{"compound": "Sb2Te3", "system": "sheet, +0.5% biaxial strain in its plane", "method": "PBE", "calculated band gap [eV]": 0.62}
{"compound": "Pb6SSe5", "space_group": "C2/m", "system": "at 2 GPa", "method": "PBEsol", "calculated band gap [eV]": 0.23}